First-principles data

crystal, space group, case, theory, result
PtGe2, Pnnm, -, r2SCAN, highest mode slope 4.0 cm-1/GPa; highest mode Gruneisen parameter 1.90; least Gruneisen parameter of modes from 50 cm-1 -0.1; bulk modulus 118 GPa
Li8N2Se, I41md, holes in the valence band, HSE06+SOC, Seebeck coefficient at 600 K (doping 1e+18 per cm³) 828 μV/K; Seebeck coefficient at 600 K (doping 1e+19 per cm³) 630 μV/K; Seebeck coefficient at 600 K (doping 1e+20 per cm³) 432 μV/K; Seebeck coefficient at 600 K (doping 1e+21 per cm³) 238 μV/K